GGA-PBEsol gives wurtzite GaN with 16.7% Mg and 8.33% Ta on the cation sublattice (0 GPa, one Ga36Mg8Ta4N48 quasirandom supercell, lowest of the unconstrained ferroelectric switching paths found, 48 formula units) (remark: not checked against measurements) a switching barrier of 98.9 meV per formula unit.
HISS predicts that near-interfacial O_i defect in an a-ZrO2/a-Al2O3 stack (site 2.7 Å deep on the a-Al2O3 side of interface 1, coordination 1 Al + 1 O for q = +2, 2 Al + 1 Zr for q = -2) (remark: one site in one model; the same calculation in HSE06 missed its lab check) has a transition level above valence band of amorphous ZrO2 (+2/0) of 1.82 eV.
GGA-PBEsol predicts that the band of the C-C stretch of CH3 bonded to C (the lower in wavenumber of 2 such; one mode per cell) at the reacting site after the step O-H* + Ru(EtCp)(dmpd) → O-Ru(dmpd)* + EtCpH (dmpd = 2,4-dimethylpentadienyl) on low-cristobalite SiO2(101) (single-silanol coverage: 4.9 nm⁻²) (simulation cell of 1.6 nm²) (remark: the product may have lower forms) has a mean length of the stretching bonds of 1.500 Å.
rev-vdW-DF2//r2SCAN+rVV10 predicts that the ligand transfer F* + GeCl4 → Cl* + GeFCl3, which hands Cl to a top Zn atom (originally bonded to 5 F) on ZnF2(110) (1.65 nm² cell) (remark: r2SCAN+rVV10 missed its lab check on barriers; a more strongly bound state lies off this path) has an overall barrier (largest rise from any state to a later one, desorption included) of 0.67 eV.
PBEsol ΔSCF on r2SCAN geometries gives an O atom (bonded to 1 Ta at 2.10 Å and 3 Hf at 2.12 to 2.34 Å; 2.6 Å from the defect's centre; 2.0 Å into the amorphous HfO2 from the electrode's outer plane) at an O vacancy (2.0 Å into the amorphous HfO2 from the electrode's outer plane) in a stack of TaN(001)/a-HfO2/TaN(001) stack with 4.8 extra O atoms per nm² (remark: atoms' shifts narrowly missed their lab check; one small model of the interface; the stack has a lower, rebuilt form; includes a wider rearrangement of the stack; atoms move off their sites) a core-level O 1s binding-energy shift (relative to the same atom without the defect) of 0.01 eV, an initial-state part of the O 1s shift (relative to the same atom without the defect) of 0.08 eV and a final-state (screening) part of the O 1s shift (relative to the same atom without the defect) of -0.07 eV.
HISS predicts that an O vacancy with extra F near the Si(001)/SiO2 interface, model 3 (z = 1.8 Å into amorphous SiO2, with z = 0 at interface 1) (remark: one site in one model; not checked against measurements) has a passivation reaction energy (negative if exothermic) exchanging atoms with F2 molecules (Fermi level at mid-gap of Si) of -4.03 eV and a passivation reaction energy (negative if exothermic) from HF, releasing 1/2 H2 (Fermi level at mid-gap of Si) of -0.99 eV.
rev-vdW-DF2//r2SCAN+rVV10 predicts that the reaction O-H* + InMe3 → O-InMe2* + CH4 (first ligand exchange) on hydroxylated hexagonal-phase La2O3 (0001) (OH coverage = 10.0 nm⁻²) (surface supercell of 1.20 nm²) (remark: r2SCAN+rVV10 missed its lab check on barriers; other bonds change too) has a reverse barrier (from the adsorbed products) of 1.33 eV.
rev-vdW-DF2 gives the band of the symmetric N-H stretch of NH2 bonded to Hf (the higher in wavenumber of 2 such; one mode per cell) at the reacting site after the step N-HfCl2(NH2)* + NH3 → N-HfCl(NH2)2* + HCl (earlier: HfCl4 binds at N-H and loses Cl as HCl, then NH3 replaces the grafted group's Cl with NH2, releasing HCl) on β-Si3N4(0001) with NH2 and NH coverages of 6.0 and 6.0 nm⁻² (simulation cell of 1.5 nm²) (remark: not checked against measurements; the product may have lower forms) an infrared intensity (per cell, field normal to the surface) of 1.9 km/mol.
r2SCAN+rVV10 predicts that Nb_3 supported on Si(100)(2×1)-H, two H per dimer (one on each dimer atom) (lowest-energy isomer located, incl. any surface reaction) (remark: an atom lies within the surface; it reacts with the surface, and a lower structure may well be missing) has a shortest Nb-Nb distance within the cluster of 2.57 Å, a shortest distance to a surface H atom of 1.86 Å, a net Bader charge on the cluster of 3.17 e, a net Hirshfeld spin moment on the cluster of 0.4 μB and an adhesion energy against the free cluster frozen in this shape (positive if bound) of 9.96 eV.
r2SCAN+rVV10 on rescaled rev-vdW-DF2 geometries gives Sn_Si in TiSi(210) (Si/Ti-terminated, site depth 3.4 Å) (axes labelled so that b < c < a) (remark: the same calculation in rev-vdW-DF2 missed its lab check on pure metals) a substitution energy (Sn taken from solid α-Sn, Si returned to solid Si) of 2.11 eV and a segregation energy (from the like site 5.0 Å deep, negative if this site is favored) of 0.12 eV.
r2SCAN+rVV10 predicts that the reaction Si-O + H2 → Si-H + H-O of one molecule with one Si-O bond in amorphous ZrSiO4 (at one 1.67 Å bond picked as typical, with the attacked Si bonded to 4 O, and the leaving O to 1 Si and 2 Zr at angles of 126° and 129° to the bond, with the molecule beside it, before it reacts) (remark: a learned potential made the glass) has a Bader charge of the attacked Si of 3.23 e, a Bader charge of the leaving O of -1.52 e, a Bader charge of the molecule's attacking H of 0.02 e and a Bader charge of the transferred H of -0.01 e.
RPBE ΔSCF on r2SCAN+rVV10 geometries gives a C atom (in C2H5N; bonded to 2 H and N, and to Rh of the surface) of the adsorbed product of the step NMe2* → MeN=CH2* + H* (earlier: NMe2 is adsorbed alone) on bare (111)-oriented rhodium surface (surface concentration Γ = 1.01 nm⁻²) (remark: its lab check passed, but had no case like this; the product may have lower forms) a core-level C 1s binding energy (from the Fermi level, calibrated to one measured line) of 284.08 eV.
r2SCAN+rVV10//rev-vdW-DF2 predicts that the reaction Si2H6* → SiH3SiH2* + H* on Ni/Si-terminated NiSi(111) precovered with 6.9 Cl per nm² (1.16 nm² cell) (remark: the same calculation in rev-vdW-DF2 missed its lab check on clean surfaces' barriers; the surface itself rearranges; the top lies below the separated reactants or products) has an activation barrier from the adsorbed reactant of -0.03 eV.
r2SCAN-D4//ωB97X-D3(BJ) predicts that the gas-phase addition of GeH4 to rhodium mono(acetylacetonate) producing RhH(GeH3)(acac) (acac: acetylacetonate) (remark: the same calculation in ωB97M-V missed its lab check on transition metals' reaction enthalpies; a ground state's spin is unsure; a species has a lower, rearranged form; the bond is only partly broken in the product) has a reaction enthalpy at 298 K of -189.1 kJ/mol.
LAK on r2SCAN geometries gives MgZnO2 (Pmc2₁) with Ga replacing 3.12% of the Mg atoms, a dopant density of 6.6×10²⁰ cm⁻³ (ordered alloy, neutral dopants in a periodic supercell, undoped r2SCAN lattice parameters, without SOC) (remark: the same calculation in HSE06 missed its lab check) a rise of the absorption edge (undoped host with as many electrons in rigid bands) of 0.746 eV, an optical effective mass (undoped host with as many electrons in rigid bands) of 0.441 m_e and a unscreened plasma energy (undoped host with as many electrons in rigid bands) of 1.44 eV.
rev-vdW-DF2 gives the reaction AlH(CH3)2* → AlH(CH3)* + CH3* on Al/Ni-terminated NiAl(110) precovered with 2.4 dmap per nm² (1.64 nm² cell, dmap: 1-dimethylamino-2-propoxide) (remark: the layer has a lower arrangement that the search missed) a Al-C distance in the transition state (breaking bond) of 2.91 Å, a magnitude of the transition state's imaginary frequency (rigid slab) of 67 cm-1, a net Bader charge on the adsorbate in the transition state of -0.11 e and a zero-point correction to the forward barrier of -0.05 eV.
rev-vdW-DF2 predicts that outward diffusion of S at the Si-terminated C49-TiSi2(021) surface (axes a < c < b, 1.2 S atoms/nm², from its most stable site 2.37 to 4.73 Å deep to that up to 2.37 Å deep) (remark: not checked against measurements; the real surface would probably be partly covered by its own adatoms; metastable, as a structure with a displaced host atom lies over 1 eV lower) has an overall barrier (without zero-point energy) of 1.02 eV, a zero-point correction to the barrier of -0.02 eV and a rate prefactor (300 °C) of 7.2e+12 s⁻¹.
RPBE gives a single Co adatom on Co(0001) at an O coverage of 0.25 ML (remark: the same calculation in r2SCAN+rVV10 missed its lab check on metal adatoms; the added element's arrangement is assumed) an adsorption energy from the free atom (negative if bound) of -3.230 eV.
HSE06 ΔSCF on r2SCAN geometries predicts that the metal atom (of those within 4 Å) whose 1s level changes most at interstitial H (charge +1) in amorphous In-Ga-Zn oxide (In:Ga:Zn = 3:1:2) (remark: not checked against measurements; a learned potential made the glass; without the cell's charged background, about 0.2 eV higher per unit of positive charge; some sites aren't minima in HSE06; some sites include a lasting rearrangement of the glass) has a core-level In 3d binding-energy shift (relative to its element's mean in the defect-free film, lowest of 11 sites where that is In) of -0.35 eV, a core-level In 3d binding-energy shift (relative to its element's mean in the defect-free film, highest of 11 sites where that is In) of 0.63 eV and a core-level In 3d binding-energy shift (relative to its element's mean in the defect-free film, mean over the 5 sites where it's bonded to 5 O) of 0.18 eV.
HSE06 (partly with r2SCAN force constants) + T-matrix and Boltzmann transport gives V on C's site in 3C-SiC (space group F-43m) (charge +1, 2 unpaired electrons, V relaxed off the site, like an interstitial beside a vacancy, no free-carrier scattering, 1e20 defects/cm³) (remark: the same calculation in r2SCAN missed its lab check on dopants that give free carriers; leaves out scattering by the defect's spin or reorientation) a mean phonon-defect scattering rate from the mass change alone (2 THz) of 0.14 ns⁻¹, a mean phonon-defect scattering rate from the mass change alone (3 THz) of 0.83 ns⁻¹, a mean phonon-defect scattering rate from the mass change alone (4 THz) of 3.4 ns⁻¹, a mean phonon-defect scattering rate from the mass change alone (6 THz) of 40 ns⁻¹, a mean phonon-defect scattering rate from the mass change alone (8 THz) of 110 ns⁻¹ and a mean phonon-defect scattering rate from the mass change alone (12 THz) of 40 ns⁻¹.
B3LYP-D4/C-PCM gives oxidised Hf nitride surface cluster HfF3-NH2, first transition state of aqueous Hf-N bond cleavage by H3PO4 (3 further explicit waters, etchant at 1 mol/L, a path on which the metal first binds the new group; at this point: Hf-O forms) a Hf-N distance (bond to the leaving group) of 2.326 Å, a magnitude of the imaginary frequency of 91 cm-1, a Hf-O distance (forming bond) of 2.909 Å and an angle between the forming bond and the bond to the leaving group of 141 degrees.
r2SCAN meta-GGA predicts that Ag diffusion via vacancies in AlIr (space group Pm-3m) (on the Ir sublattice, in a pair with one Ir vacancy) (remark: this method missed its lab check; the ideal crystal is unstable in this method; an upper bound) has an activation energy of diffusion at a fixed vacancy concentration of 4.91 eV.
r2SCAN on HSE06 geometries predicts that an In–H defect pair (In_Hf–H_i) in m-HfO2 (charge +1, spin 1/2, about C1 symmetry, nucleus: Hf with 7 O at 2.05 to 2.27 Å, 2.11 Å from the atom with the most spin) (remark: the isotropic part lacks core polarization) has an isotropic ¹⁷⁷Hf hyperfine coupling a of -16.0 MHz and an axial ¹⁷⁷Hf hyperfine coupling b (A∥ = a + 2b) of -0.56 MHz.
LAK on r2SCAN geometries gives an In atom (bonded to 6 O at 2.10 to 2.30 Å) in amorphous In-Ga-Zn oxide (In:Ga:Zn = 2:3:1) (defect-free, quenched sample 8) (remark: such values missed their lab check, which had only other elements; a learned potential made the glass) a quadrupole coupling C_Q of ¹¹⁵In of -144 MHz.
r2SCAN on HSE06 geometries predicts that a B–Fe defect pair (B_Ga–Fe_Ga) in wurtzite GaN (charge -1, spin 2, about C1 symmetry, nucleus: Ga with 4 N at 1.91 to 1.97 Å, 3.19 Å from the atom with the most spin) (remark: the isotropic part lacks core polarization; in a test radical the isotropic part was over 25% off the all-electron value) has an isotropic ⁶⁹Ga hyperfine coupling a of 9.04 MHz and an axial ⁶⁹Ga hyperfine coupling b (A∥ = a + 2b) of 0.56 MHz.
HSE06 hybrid DFT gives an O vacancy with added N near the interface of amorphous HfO2 on amorphous In2O3 (1.0 Å into the amorphous HfO2 from interface 1) (remark: one site in one model; a metastable level; the defect moves or rebonds away from this site; includes a wider rearrangement of the stack; this method missed its lab check) a transition level above valence band of amorphous In2O3 (+4/+3) of 1.76 eV.
B3LYP-D4/C-PCM predicts that the first intermediate on the reaction profile for Si-Ge bond breaking in water with HF as the etchant (SiGe represented by the Si(GeH3)(OH)2-GeH3 cluster) (4 further explicit waters, etchant at 1 mol/L, associative path; at this point: adduct) has a Si-Ge distance (bond to the leaving group) of 2.407 Å, a Si-F distance (new bond) of 1.837 Å and an angle between the new bond and the bond to the leaving group of 89 degrees.
LAK with a full core hole on r2SCAN geometries predicts that an O atom (neighbours Ga at 1.87 Å (which has 4 O), Ga at 1.88 Å (5 O), Ga at 1.91 Å (5 O)) in amorphous In-Ga oxide (In:Ga = 1:5) (defect-free, quenched sample 7, 1 eV broadening, energy scale calibrated to ZnO's measured peak) (remark: not checked against measurements; a learned potential made the glass) has a peak cross-section of the O K-edge absorption (1st of 3 peaks) of 1.15 Mb, a peak cross-section of the O K-edge absorption (2nd of 3 peaks) of 0.75 Mb and a peak cross-section of the O K-edge absorption (3rd of 3 peaks) of 0.43 Mb.
optB88-vdW//rev-vdW-DF2 gives the reaction Si3H8* → SiH3SiHSiH3* + H* on Si-terminated CoSi2(111) precovered with 1.3 iPr-amd per nm² (1.49 nm² cell, iPr-amd: N,N'-diisopropylacetamidinate) (remark: the same calculation in rev-vdW-DF2 missed its lab check on clean surfaces' barriers; an adsorbed state may be short-lived) a reverse activation barrier from the separately adsorbed products of 1.46 eV.
PBEsol on HSE06 geometries gives a Mg–Mg defect pair (Mg_Ga–Mg_Ga) in beta-Ga2O3 (space group C2/m) (charge +1, spin 3/2, on the Ga site with 6 O at a mean 2.00 Å and the Ga site with 6 O at a mean 2.00 Å, about C1 symmetry, nucleus: Ga with 4 O at 1.80 to 1.91 Å, 1.91 Å from the atom with the most spin) (remark: the isotropic part lacks core polarization) an isotropic ⁶⁹Ga hyperfine coupling a of -21.8 MHz and an axial ⁶⁹Ga hyperfine coupling b (A∥ = a + 2b) of 0.69 MHz.
r2SCAN-D4//ωB97X-D3(BJ) predicts that the gas-phase oxygen atom transfer reaction RhH(CO)3 + N2O → RhH(O)(CO)3 + N2 (remark: the same calculation in ωB97M-V missed its lab check on activation energies; part of the path wasn't followed, so the barrier may be higher; a far lower saddle may exist) has an activation enthalpy at 298 K (from separated reactants, singlet path) of 184.1 kJ/mol.
rev-vdW-DF2//r2SCAN+rVV10 predicts that the reaction Ge* + 2 BCl3(g) → [2 B in Ge's place, with 2 Cl adsorbed]* + GeCl4(g) at a top Ge atom (originally bonded to 5 O) on clean rutile GeO2(110) surface (cell area 1.43 nm²) (remark: not checked against measurements; sensitive to the slab's thickness) has a reaction energy of the conversion of -2.80 eV.